compound & symmetry & theory & V/N [Å^3/atom] \\
\hline
Be2HgPbTe4 & #156 & PET-MAD-S 1.6 (machine-learned potential) & 30.4 \\